Relaxed structures from a DFT study of V on Al's site at the antiphase boundary on (112) in NiAl (Pm-3m)

They can include metastable forms and reference structures, such as a clean host or a free molecule. Learned potentials proposed many of the starting structures, and made any amorphous part.

A guest at one site (Al83Ni84V, net moment 0.3 μB), relaxed in r2SCAN:
168
Lattice="8.1003 0 0 0 9.9208 0 -2.0251 -2.4997 24.6949" pbc="T T T"
V 2.025 0.836 0.514
Al 6.075 0.837 0.509
Ni 2.025 3.285 0.513
Ni 6.075 3.326 0.513
Al 2.025 5.797 0.509
Al 6.075 5.797 0.509
Ni 2.024 8.31 0.515
Ni 6.075 8.269 0.513
Ni 0.027 1.648 1.666
Ni 4.025 1.65 1.665
Al 0.003 4.136 1.678
Al 4.048 4.137 1.678
Ni 0.001 6.611 1.682
Ni 4.051 6.611 1.681
Al -0.008 9.095 1.685
Al 4.059 9.096 1.684
Ni 2.025 0.017 2.822
Al 6.076 2.481 2.846
Al 6.075 7.445 2.849
Al 2.025 7.454 2.848
Ni 6.076 0.004 2.86
Al 2.026 2.495 2.858
Ni 2.025 4.98 2.85
Ni 6.076 4.959 2.854
Al 0.002 0.836 4.019
Al 4.048 0.836 4.019
Ni -0.006 3.316 4.019
Ni 4.056 3.316 4.019
Al -0.001 5.795 4.023
Al 4.051 5.796 4.022
Ni -0.003 8.267 4.022
Ni 4.053 8.267 4.022
Ni 2.025 1.673 5.198
Ni 6.076 1.665 5.193
Al 6.076 4.145 5.19
Al 2.025 4.152 5.185
Ni 2.025 6.638 5.19
Ni 6.075 6.624 5.195
Al 2.026 9.114 5.182
Al 6.075 9.105 5.187
Ni 0 0.021 6.361
Ni 4.051 0.021 6.361
Al 0.001 2.495 6.366
Al 4.049 2.496 6.366
Ni -0.002 4.984 6.363
Ni 4.053 4.983 6.362
Al 0 7.455 6.367
Al 4.05 7.455 6.367
Al 6.076 0.846 7.527
Al 2.025 0.85 7.528
Ni 2.026 3.336 7.512
Ni 6.075 3.325 7.515
Al 2.025 5.81 7.525
Al 6.075 5.806 7.528
Ni 2.026 8.293 7.506
Ni 6.075 8.292 7.513
Al 0.001 -0.842 8.704
Al 4.049 -0.842 8.705
Ni -0.002 1.649 8.733
Ni 4.053 1.65 8.732
Al 0 4.117 8.704
Al 4.051 4.118 8.704
Ni -0.002 6.608 8.731
Ni 4.052 6.609 8.73
Ni 2.026 0.047 9.811
Ni 6.075 0.047 9.815
Al 2.026 2.557 9.84
Al 6.075 2.559 9.845
Ni 2.025 5.003 9.811
Ni 6.076 5.008 9.816
Al 2.025 7.519 9.839
Al 6.076 7.52 9.842
Al 0.001 0.668 10.99
Al 4.049 0.671 10.991
Al 0.002 5.629 10.99
Al 4.049 5.631 10.99
Ni 0.001 3.138 11.11
Ni 4.05 3.141 11.109
Ni 0.001 8.096 11.107
Ni 4.051 8.098 11.107
Ni 2.025 -0.653 12.264
Ni 6.076 -0.656 12.267
Ni 2.024 4.307 12.266
Ni 6.076 4.303 12.268
Al 2.023 1.815 12.388
Al 6.077 1.812 12.389
Al 2.025 6.776 12.387
Al 6.076 6.772 12.387
Al 0 -0.076 13.537
Al 4.05 -0.079 13.535
Al 0 4.883 13.537
Al 4.05 4.881 13.535
Ni 0 2.436 13.566
Ni 4.05 2.433 13.561
Ni 0 7.396 13.561
Ni 4.051 7.394 13.561
Ni 2.026 0.833 14.644
Ni 6.075 0.833 14.646
Ni 2.026 5.793 14.643
Ni 6.074 5.792 14.644
Al 2.025 3.324 14.674
Al 6.075 3.324 14.674
Al 2.024 8.286 14.673
Al 6.076 8.285 14.673
Al 4.05 1.635 15.849
Al 0 6.597 15.85
Al 4.05 6.596 15.848
Ni 0 -0.848 15.868
Ni 4.05 -0.848 15.866
Al 0 1.635 15.853
Ni 0 4.115 15.868
Ni 4.05 4.112 15.866
Al 2.024 -0.01 17.011
Al 6.076 -0.011 17.012
Ni 2.027 2.465 17.019
Ni 6.073 2.464 17.019
Al 6.075 4.95 17.012
Al 2.025 4.95 17.012
Ni 2.027 7.424 17.016
Ni 6.073 7.424 17.016
Al 0 -1.67 18.19
Al 4.05 -1.666 18.191
Ni -0.001 0.81 18.191
Ni 4.05 0.811 18.183
Al 0 3.291 18.192
Al 4.05 3.294 18.19
Ni -0.001 5.768 18.184
Ni 4.05 5.778 18.182
Ni 2.025 -0.833 19.361
Ni 6.074 -0.833 19.361
Al 2.025 1.643 19.354
Al 6.075 1.643 19.355
Ni 2.027 4.125 19.36
Ni 6.072 4.125 19.361
Al 2.024 6.603 19.355
Al 6.076 6.603 19.355
Al 0 -0.014 20.533
Al 4.05 -0.004 20.526
Ni -0.001 2.462 20.526
Ni 4.05 2.476 20.521
Al 0 4.949 20.528
Al 4.049 4.956 20.524
Ni 0 7.427 20.519
Ni 4.05 7.436 20.524
Al 2.022 -1.662 21.699
Al 6.077 -1.663 21.699
Ni 2.028 0.824 21.69
Ni 6.072 0.824 21.69
Al 2.025 3.299 21.694
Al 6.075 3.298 21.695
Ni 2.03 5.775 21.693
Ni 6.069 5.775 21.693
Ni -0.001 -0.85 22.898
Ni 4.05 -0.832 22.855
Al 0 1.637 22.868
Al 4.05 1.647 22.867
Ni 0 4.111 22.863
Ni 4.05 4.133 22.86
Al -0.001 6.597 22.859
Al 4.049 6.611 22.871
Al 2.032 -0.002 24.03
Al 6.067 -0.003 24.031
Ni 2.025 2.481 24.033
Ni 6.075 2.481 24.034
Al 2.022 4.957 24.036
Al 6.078 4.956 24.036
Ni 1.997 7.444 24.05
Ni 6.101 7.442 24.051

A guest at one site (Al83Ni84V, net moment 1.7 μB), relaxed in r2SCAN:
168
Lattice="8.1003 0 0 0 9.9208 0 -2.0251 -2.4997 24.6949" pbc="T T T"
Al 2.025 0.837 0.509
Al 6.076 0.837 0.509
Ni 2.025 3.318 0.513
Ni 6.074 3.318 0.514
Al 2.025 5.797 0.508
Al 6.076 5.796 0.509
Ni 2.026 8.277 0.512
Ni 6.075 8.277 0.512
Ni 0 1.662 1.68
Ni 4.05 1.661 1.679
Al 0.001 4.142 1.68
Al 4.05 4.142 1.679
Ni 0.001 6.624 1.68
Ni 4.05 6.621 1.678
Al 0 9.104 1.678
Al 4.05 9.103 1.677
Ni 2.027 0.009 2.85
Ni 6.073 0.008 2.85
Al 2.024 2.488 2.848
Al 6.076 2.487 2.849
Al 2.025 7.449 2.847
Al 6.076 7.448 2.847
Ni 2.026 4.971 2.852
Ni 6.074 4.969 2.852
Al 0 0.834 4.02
Al 4.05 0.835 4.02
Ni 0 3.311 4.018
Ni 4.05 3.309 4.014
Al 0 5.794 4.019
Al 4.051 5.794 4.019
Ni 0 8.27 4.013
Ni 4.051 8.273 4.012
Ni 2.026 1.665 5.191
Ni 6.075 1.664 5.191
Al 2.026 4.144 5.185
Al 6.075 4.143 5.186
Ni 2.028 6.623 5.186
Ni 6.073 6.623 5.187
Al 2.025 9.106 5.183
Al 6.076 9.106 5.183
Ni 0 0.013 6.357
Ni 4.051 0.018 6.362
Al 0 2.488 6.367
Al 4.051 2.492 6.364
Ni 0 4.971 6.357
Ni 4.05 4.978 6.359
Al 0 7.451 6.361
Al 4.05 7.453 6.362
Al 2.024 0.845 7.531
Al 6.076 0.845 7.532
Ni 2.029 3.33 7.514
Ni 6.072 3.33 7.515
Al 2.026 5.807 7.522
Al 6.074 5.806 7.522
Ni 2.026 8.288 7.506
Ni 6.074 8.288 7.506
Al 0 -0.835 8.713
Al 4.05 -0.84 8.704
Ni 0 1.644 8.742
Ni 4.051 1.653 8.728
Al 0 4.118 8.701
Al 4.051 4.113 8.707
Ni 0 6.608 8.72
Ni 4.05 6.612 8.73
Ni 1.992 0.056 9.839
Ni 6.107 0.055 9.84
Ni 2.021 5.016 9.812
Ni 6.079 5.017 9.812
Al 2.02 7.525 9.838
Al 6.08 7.525 9.839
Al 2.023 2.554 9.857
Al 6.079 2.555 9.858
Al 4.049 0.658 10.98
Al 4.05 5.617 10.979
Al 0 5.657 10.985
V 0.001 0.749 11.068
Ni 4.05 3.136 11.109
Ni 0.002 3.178 11.107
Ni 0.001 8.144 11.113
Ni 4.05 8.077 11.092
Ni 2.055 -0.691 12.275
Ni 6.044 -0.693 12.275
Ni 2.028 4.294 12.266
Ni 6.074 4.292 12.266
Al 2.033 1.792 12.39
Al 6.067 1.789 12.39
Al 2.034 6.757 12.386
Al 6.066 6.755 12.386
Al -0.001 -0.084 13.513
Al 0 4.879 13.529
Al 4.051 4.89 13.532
Ni 0 7.383 13.544
Ni 4.05 7.43 13.544
Al 4.05 -0.054 13.552
Ni 0 2.423 13.551
Ni 4.051 2.437 13.558
Ni 2.028 5.794 14.642
Ni 6.073 5.793 14.643
Ni 2.026 0.831 14.662
Ni 6.073 0.83 14.663
Al 2.028 3.323 14.671
Al 6.072 3.322 14.671
Al 2.024 8.282 14.676
Al 6.076 8.281 14.676
Ni 0 -0.843 15.849
Al 0 6.592 15.845
Al 4.05 6.601 15.844
Ni 4.05 -0.846 15.873
Al 0 1.632 15.851
Al 4.05 1.641 15.855
Ni 0 4.095 15.851
Ni 4.05 4.117 15.863
Al 2.023 -0.012 17.018
Al 6.077 -0.013 17.018
Ni 2.023 2.466 17.02
Ni 6.077 2.464 17.02
Al 6.077 4.95 17.008
Al 2.023 4.951 17.008
Ni 2.022 7.423 17.015
Ni 6.078 7.423 17.016
Al 0 -1.664 18.187
Al 4.05 -1.667 18.193
Ni 0 0.817 18.19
Ni 4.05 0.816 18.183
Al 0 3.296 18.19
Al 4.05 3.296 18.19
Ni 0 5.775 18.185
Ni 4.05 5.774 18.18
Ni 2.023 -0.831 19.366
Ni 6.077 -0.831 19.366
Al 2.026 1.647 19.358
Al 6.074 1.646 19.358
Ni 2.023 4.131 19.36
Ni 6.077 4.132 19.361
Al 2.025 6.607 19.355
Al 6.075 6.607 19.355
Al 0 -0.005 20.528
Al 4.05 -0.007 20.527
Ni 0 2.474 20.527
Ni 4.05 2.473 20.524
Al 0 4.956 20.527
Al 4.05 4.954 20.526
Ni 0 7.436 20.528
Ni 4.05 7.431 20.527
Al 2.026 -1.662 21.698
Al 6.074 -1.662 21.698
Ni 2.025 0.818 21.698
Ni 6.075 0.818 21.697
Al 2.025 3.299 21.696
Al 6.075 3.299 21.697
Ni 2.025 5.78 21.696
Ni 6.075 5.78 21.696
Ni 0 -0.837 22.862
Ni 4.051 -0.837 22.865
Al -0.001 1.644 22.867
Al 4.051 1.643 22.867
Ni 0 4.124 22.861
Ni 4.05 4.122 22.864
Al 0 6.604 22.867
Al 4.05 6.604 22.867
Al 2.025 -0.01 24.036
Al 6.075 -0.01 24.037
Ni 2.025 2.469 24.034
Ni 6.075 2.47 24.035
Al 2.025 4.95 24.035
Al 6.075 4.95 24.035
Ni 2.025 7.431 24.035
Ni 6.075 7.431 24.034

A guest at one site (Al83Ni84V, net moment 0.8 μB), relaxed in r2SCAN:
168
Lattice="8.1003 0 0 0 9.9208 0 -2.0251 -2.4997 24.6949" pbc="T T T"
Al 2.025 0.836 0.509
Al 6.075 0.838 0.506
Ni 2.025 3.315 0.514
Ni 6.075 3.318 0.511
Al 2.026 5.795 0.512
Al 6.075 5.797 0.508
Ni 2.025 8.278 0.516
Ni 6.075 8.278 0.51
Ni -0.002 1.662 1.677
Ni 4.052 1.662 1.678
Al 0.001 4.142 1.679
Al 4.049 4.142 1.679
Ni -0.002 6.623 1.682
Ni 4.052 6.624 1.682
Al 0 9.103 1.677
Al 4.05 9.103 1.677
Ni 2.025 0.002 2.848
Ni 6.076 0.014 2.845
Al 2.025 2.484 2.848
Al 6.075 2.491 2.847
Ni 6.075 4.969 2.849
Al 2.025 7.443 2.85
Al 6.076 7.45 2.846
Ni 2.025 4.963 2.859
Al 0.001 0.834 4.016
Al 4.05 0.834 4.016
Ni 0.002 3.309 4.016
Ni 4.048 3.31 4.016
Al 0.001 5.791 4.02
Al 4.049 5.792 4.02
Ni -0.001 8.269 4.013
Ni 4.052 8.269 4.012
Ni 2.025 1.656 5.184
Ni 6.075 1.673 5.186
Al 2.025 4.135 5.204
Al 6.076 4.151 5.182
Ni 2.025 6.616 5.192
Ni 6.076 6.634 5.184
Al 2.026 9.101 5.185
Al 6.075 9.112 5.177
Ni -0.003 0.01 6.348
Ni 4.054 0.01 6.348
Al 0.007 2.491 6.367
Al 4.044 2.49 6.367
Ni -0.003 4.978 6.359
Ni 4.053 4.977 6.359
Al 0 7.45 6.36
Al 4.05 7.45 6.36
Al 2.025 0.847 7.522
Al 6.075 0.853 7.521
Ni 6.075 3.336 7.501
Al 2.025 5.801 7.526
Al 6.075 5.812 7.524
Ni 2.025 8.278 7.513
Ni 6.075 8.299 7.502
Ni 2.025 3.312 7.59
Al 0.002 -0.834 8.698
Al 4.048 -0.833 8.698
Ni 0.013 1.663 8.741
Ni 4.037 1.664 8.74
Al -0.008 4.124 8.705
Al 4.058 4.124 8.705
Ni 0.001 6.621 8.729
Ni 4.049 6.62 8.728
Ni 2.025 0.079 9.807
Ni 6.076 0.051 9.807
Al 6.076 2.568 9.842
Ni 2.025 4.988 9.815
Ni 6.075 5.031 9.814
Al 2.025 7.527 9.846
Al 6.076 7.53 9.836
V 2.025 2.535 9.933
Al 0.004 0.673 10.99
Al 4.046 0.672 10.989
Al 0.003 5.629 10.989
Al 4.047 5.629 10.988
Ni 0.009 3.147 11.105
Ni 4.043 3.146 11.105
Ni -0.004 8.091 11.112
Ni 4.055 8.09 11.111
Ni 2.026 -0.664 12.251
Ni 6.074 -0.647 12.252
Ni 2.026 4.29 12.262
Ni 6.075 4.297 12.27
Al 2.026 1.797 12.402
Al 6.075 1.811 12.39
Al 2.026 6.773 12.388
Al 6.074 6.771 12.384
Al -0.002 -0.084 13.533
Al 4.052 -0.081 13.534
Al -0.002 4.883 13.536
Al 4.053 4.885 13.536
Ni -0.001 2.44 13.555
Ni 4.052 2.442 13.556
Ni -0.001 7.387 13.561
Ni 4.051 7.39 13.562
Ni 2.025 0.829 14.64
Ni 6.075 0.828 14.647
Ni 2.025 5.784 14.637
Ni 6.075 5.793 14.65
Al 2.025 3.321 14.679
Al 6.075 3.324 14.674
Al 2.024 8.282 14.671
Al 6.075 8.284 14.67
Al 0.001 1.636 15.849
Al 4.049 1.637 15.848
Ni 0.003 -0.846 15.864
Ni 4.046 -0.846 15.864
Ni 0.001 4.115 15.867
Ni 4.048 4.117 15.867
Al 0.001 6.597 15.851
Al 4.05 6.598 15.85
Al 2.025 -0.01 17.012
Al 6.075 -0.011 17.012
Ni 2.025 2.465 17.02
Ni 6.075 2.463 17.012
Al 2.025 4.951 17.014
Al 6.075 4.95 17.014
Ni 2.025 7.423 17.015
Ni 6.075 7.425 17.014
Al 0 -1.665 18.191
Al 4.05 -1.665 18.19
Ni 0 0.815 18.189
Ni 4.05 0.815 18.187
Al -0.001 3.295 18.191
Al 4.051 3.295 18.191
Ni 0.001 5.776 18.187
Ni 4.048 5.776 18.186
Ni 2.025 -0.828 19.365
Ni 6.075 -0.83 19.363
Al 2.025 1.647 19.357
Al 6.075 1.647 19.355
Ni 2.025 4.13 19.363
Ni 6.075 4.131 19.363
Al 2.025 6.608 19.357
Al 6.075 6.607 19.356
Al -0.001 -0.007 20.528
Al 4.051 -0.007 20.528
Ni 0 2.471 20.525
Ni 4.05 2.472 20.526
Al 0 4.952 20.529
Al 4.05 4.953 20.528
Ni 0 7.433 20.527
Ni 4.05 7.433 20.525
Al 2.025 -1.662 21.698
Al 6.075 -1.662 21.697
Ni 2.025 0.818 21.695
Ni 6.075 0.819 21.697
Al 2.024 3.298 21.698
Al 6.076 3.298 21.698
Ni 2.025 5.779 21.695
Ni 6.075 5.779 21.697
Ni 0.001 -0.838 22.862
Ni 4.051 -0.838 22.863
Al 0 1.643 22.868
Al 4.05 1.644 22.867
Ni 0 4.122 22.865
Ni 4.05 4.122 22.862
Al 0 6.603 22.868
Al 4.05 6.603 22.866
Al 2.024 -0.009 24.035
Al 6.076 -0.009 24.035
Ni 2.025 2.47 24.035
Ni 6.075 2.471 24.037
Al 2.024 4.949 24.036
Al 6.076 4.95 24.036
Ni 2.026 7.43 24.035
Ni 6.074 7.43 24.034

A guest at one site (Al83Ni84V), relaxed in r2SCAN:
168
Lattice="8.1003 0 0 0 9.9208 0 -2.0251 -2.4997 24.6949" pbc="T T T"
Al 2.024 0.836 0.507
Al 6.076 0.836 0.508
Ni 2.026 3.319 0.514
Ni 6.073 3.317 0.514
Al 2.025 5.797 0.508
Al 6.075 5.797 0.508
Ni 2.027 8.278 0.512
Ni 6.072 8.277 0.512
Ni 0 1.656 1.685
Ni 4.05 1.66 1.676
Al 0 4.138 1.679
Al 4.05 4.143 1.676
Ni 0 6.615 1.677
Ni 4.051 6.627 1.674
Al 0 9.098 1.678
Al 4.05 9.103 1.679
Ni 2.025 0.006 2.849
Ni 6.075 0.006 2.85
Al 2.025 2.484 2.845
Al 6.076 2.484 2.846
Ni 2.028 4.963 2.846
Ni 6.073 4.963 2.847
Al 2.024 7.445 2.847
Al 6.076 7.445 2.847
Al 0 0.826 4.028
Al 4.05 0.838 4.017
Ni 0 3.299 4.012
Ni 4.051 3.316 4.006
Al 0 5.79 4.019
Al 4.05 5.799 4.013
Ni 0 8.263 4.008
Ni 4.05 8.275 4.012
Ni 2.027 1.671 5.182
Ni 6.073 1.67 5.183
Al 2.025 4.146 5.179
Al 6.075 4.145 5.179
Ni 2.03 6.621 5.186
Ni 6.07 6.621 5.187
Al 2.021 9.106 5.188
Al 6.079 9.105 5.188
Ni 4.05 0.021 6.349
Ni -0.001 -0.003 6.409
Al 0 2.482 6.364
Al 4.05 2.492 6.362
Ni 0 4.964 6.358
Ni 4.05 4.987 6.351
Al 0 7.443 6.361
Al 4.049 7.458 6.367
Al 2.032 0.853 7.52
Al 6.068 0.852 7.521
Ni 2.027 3.34 7.503
Ni 6.073 3.339 7.504
Al 2.023 5.811 7.525
Al 6.077 5.809 7.526
Ni 1.997 8.303 7.528
Ni 6.102 8.3 7.528
V 0 -0.839 8.721
Al 4.05 -0.845 8.699
Ni 0 1.621 8.739
Ni 4.05 1.651 8.733
Al 0 4.116 8.7
Al 4.051 4.114 8.698
Ni 0 6.633 8.741
Ni 4.051 6.595 8.73
Ni 1.991 0.035 9.8
Ni 6.111 0.031 9.803
Al 6.074 2.55 9.837
Al 2.027 2.551 9.836
Ni 2.024 4.991 9.814
Ni 6.078 4.991 9.816
Al 2.042 7.507 9.844
Al 6.059 7.506 9.845
Al 0.001 0.696 11.015
Al 4.05 0.656 10.979
Al 0.001 5.645 10.997
Al 4.05 5.622 10.985
Ni 4.05 3.131 11.115
Ni 0 3.162 11.096
Ni 0 8.126 11.053
Ni 4.051 8.083 11.129
Ni 2.015 -0.651 12.259
Ni 6.085 -0.653 12.26
Ni 2.019 4.312 12.268
Ni 6.08 4.31 12.269
Al 2.049 1.822 12.391
Al 6.053 1.82 12.391
Al 2.039 6.775 12.396
Al 6.062 6.773 12.396
Al 0 -0.079 13.547
Al 4.05 -0.079 13.53
Ni 0 2.423 13.538
Al 0 4.883 13.539
Al 4.05 4.884 13.537
Ni 0 7.397 13.538
Ni 4.051 2.437 13.584
Ni 4.05 7.395 13.581
Ni 2.024 0.835 14.644
Ni 6.076 0.834 14.644
Al 2.021 3.327 14.674
Al 6.08 3.326 14.675
Ni 2.021 5.793 14.651
Ni 6.079 5.793 14.652
Al 2.022 8.287 14.675
Al 6.078 8.286 14.675
Al 0 1.642 15.846
Al 0 6.603 15.847
Ni 0 -0.841 15.871
Ni 4.05 -0.847 15.864
Al 4.05 1.634 15.857
Ni 0 4.121 15.871
Ni 4.05 4.112 15.868
Al 4.05 6.595 15.858
Al 2.026 -0.006 17.013
Al 6.074 -0.007 17.013
Ni 2.021 2.469 17.02
Ni 6.078 2.469 17.02
Al 2.025 4.954 17.015
Al 6.075 4.953 17.016
Ni 2.022 7.427 17.021
Ni 6.078 7.427 17.021
Al 0 -1.661 18.193
Al 4.05 -1.665 18.191
Ni 0 0.819 18.186
Ni 4.05 0.814 18.189
Al -0.001 3.299 18.193
Al 4.05 3.294 18.193
Ni 0 5.782 18.19
Ni 4.05 5.773 18.19
Ni 2.025 -0.829 19.363
Ni 6.075 -0.831 19.363
Al 2.025 1.647 19.358
Al 6.075 1.647 19.358
Ni 2.025 4.132 19.364
Ni 6.075 4.132 19.365
Al 2.026 6.608 19.359
Al 6.074 6.608 19.359
Al -0.001 -0.006 20.528
Al 4.051 -0.008 20.53
Ni 0 2.474 20.524
Ni 4.05 2.471 20.527
Al 0 4.954 20.529
Al 4.05 4.953 20.53
Ni 0 7.434 20.523
Ni 4.05 7.433 20.527
Al 2.025 -1.662 21.699
Al 6.075 -1.662 21.7
Ni 2.025 0.818 21.696
Ni 6.075 0.82 21.699
Al 2.025 3.297 21.697
Al 6.076 3.298 21.699
Ni 2.026 5.779 21.698
Ni 6.075 5.779 21.696
Ni 0.001 -0.836 22.863
Ni 4.05 -0.836 22.866
Al -0.001 1.643 22.867
Al 4.051 1.643 22.868
Ni 0.001 4.123 22.863
Ni 4.05 4.122 22.863
Al -0.001 6.605 22.867
Al 4.051 6.604 22.867
Al 2.024 -0.01 24.034
Al 6.076 -0.011 24.037
Ni 2.025 2.47 24.035
Ni 6.075 2.471 24.038
Al 2.025 4.951 24.033
Al 6.075 4.951 24.035
Ni 2.025 7.43 24.036
Ni 6.075 7.429 24.039

A guest at one site (Al83Ni84V, net moment 0.3 μB), relaxed in r2SCAN:
168
Lattice="8.1003 0 0 0 9.9208 0 -2.0251 -2.4997 24.6949" pbc="T T T"
Al 2.017 0.83 0.515
Al 6.084 0.831 0.514
Ni 2.054 3.304 0.5
Ni 6.048 3.306 0.499
Al 2.028 5.791 0.509
Al 6.073 5.792 0.509
Ni 2.025 8.267 0.517
Ni 6.076 8.267 0.516
Ni 4.051 1.673 1.647
Ni 0.001 1.657 1.689
Al 0.001 4.136 1.677
Al 4.051 4.15 1.689
Ni 0 6.613 1.683
Ni 4.05 6.635 1.679
Al 0 9.101 1.68
Al 4.05 9.109 1.679
Al 2.028 2.489 2.848
Al 6.073 2.489 2.848
Ni 2.022 0.004 2.859
Ni 6.079 0.004 2.859
Ni 2.019 4.975 2.856
Ni 6.082 4.975 2.856
Al 2.025 7.449 2.852
Al 6.076 7.449 2.851
Al 0 0.832 4.022
Al 4.05 0.842 4.017
Ni 0 3.308 4.018
Ni 4.051 3.317 4.023
Al 0.001 5.793 4.025
Al 4.05 5.8 4.02
Ni 0 8.268 4.019
Ni 4.051 8.282 4.015
Ni 2.025 1.671 5.193
Ni 6.076 1.671 5.192
Al 2.027 4.152 5.187
Al 6.074 4.152 5.187
Ni 2.023 6.634 5.193
Ni 6.078 6.634 5.193
Al 2.026 9.112 5.188
Al 6.075 9.112 5.188
Ni 0 0.021 6.363
Ni 4.051 0.022 6.355
Al 0 2.492 6.366
Al 4.05 2.495 6.367
Ni 0 4.975 6.365
Ni 4.051 4.985 6.363
Al 0 7.453 6.366
Al 4.051 7.456 6.364
Al 2.026 0.847 7.528
Al 6.074 0.848 7.528
Ni 2.023 3.33 7.512
Ni 6.078 3.331 7.511
Al 2.025 5.807 7.527
Al 6.076 5.808 7.528
Ni 2.024 8.288 7.509
Ni 6.077 8.29 7.509
Al 0 -0.841 8.704
Al 4.05 -0.841 8.701
Ni 0 1.651 8.733
Ni 4.05 1.651 8.731
Al 0 4.118 8.706
Al 4.051 4.118 8.704
Ni 0.001 6.611 8.733
Ni 4.05 6.609 8.73
Ni 2.024 0.046 9.814
Ni 6.076 0.047 9.815
Al 2.026 2.559 9.842
Al 6.074 2.56 9.842
Ni 2.024 5.008 9.815
Ni 6.076 5.01 9.817
Al 2.026 7.521 9.842
Al 6.075 7.522 9.84
Al 0.001 0.67 10.99
Al 4.049 0.669 10.987
Al 0.001 5.631 10.992
Al 4.049 5.629 10.989
Ni 0.001 3.138 11.108
Ni 4.049 3.137 11.111
Ni 0.001 8.1 11.108
Ni 4.051 8.098 11.107
Ni 2.026 -0.656 12.266
Ni 6.075 -0.657 12.269
Ni 2.024 4.304 12.27
Ni 6.075 4.302 12.268
Al 2.026 1.812 12.389
Al 6.074 1.811 12.387
Al 2.026 6.772 12.388
Al 6.074 6.77 12.385
Al 0.001 -0.079 13.535
Al 4.049 -0.078 13.535
Al 0 4.88 13.537
Al 4.049 4.881 13.535
Ni -0.001 2.434 13.562
Ni 4.051 2.435 13.563
Ni -0.001 7.392 13.56
Ni 4.051 7.394 13.562
Ni 2.025 0.83 14.646
Ni 6.075 0.83 14.644
Ni 2.025 5.793 14.647
Ni 6.075 5.791 14.644
Al 2.025 3.322 14.676
Al 6.075 3.322 14.672
Al 2.025 8.284 14.673
Al 6.075 8.284 14.67
Al 0.001 1.634 15.849
Al 4.049 1.634 15.849
Al -0.001 6.594 15.849
Al 4.05 6.595 15.849
Ni -0.002 -0.85 15.866
Ni 4.052 -0.849 15.865
Ni -0.002 4.112 15.868
Ni 4.051 4.114 15.868
Al 2.025 -0.014 17.01
Al 6.075 -0.011 17.01
Ni 2.024 2.459 17.021
Ni 6.075 2.46 17.014
Al 2.025 4.946 17.013
Al 6.075 4.949 17.011
Ni 2.024 7.416 17.014
Ni 6.075 7.427 17.012
Al 0.001 -1.671 18.19
Al 4.048 -1.671 18.19
Ni -0.001 0.81 18.185
Ni 4.051 0.81 18.184
Al 0 3.29 18.189
Al 4.05 3.29 18.189
Ni -0.003 5.768 18.184
Ni 4.052 5.768 18.183
Ni 2.025 -0.836 19.354
Ni 6.075 -0.827 19.359
Al 2.025 1.64 19.36
Al 6.075 1.649 19.355
Ni 2.025 4.12 19.362
Ni 6.075 4.134 19.358
Al 2.025 6.602 19.357
Al 6.075 6.609 19.352
Al 0.002 -0.008 20.529
Al 4.047 -0.008 20.529
Ni -0.003 2.477 20.518
Ni 4.053 2.477 20.518
Al -0.001 4.953 20.525
Al 4.05 4.953 20.525
Ni -0.007 7.427 20.521
Ni 4.056 7.427 20.521
Al 2.025 -1.669 21.688
Al 6.074 -1.655 21.7
Ni 2.024 0.808 21.73
Ni 6.075 0.824 21.688
Al 2.025 3.293 21.698
Al 6.075 3.301 21.697
Ni 2.025 5.767 21.698
Ni 6.075 5.789 21.693
Ni 0.027 -0.825 22.878
Ni 4.022 -0.823 22.877
Al -0.008 1.651 22.862
Al 4.058 1.651 22.862
Ni -0.001 4.134 22.861
Ni 4.05 4.135 22.86
Al 0.003 6.61 22.868
Al 4.047 6.611 22.868
V 2.025 -0.009 24.036
Al 6.075 -0.009 24.036
Ni 2.025 2.439 24.035
Ni 6.075 2.48 24.037
Al 2.025 4.951 24.036
Al 6.075 4.951 24.036
Ni 6.076 7.422 24.035
Ni 2.025 7.463 24.037
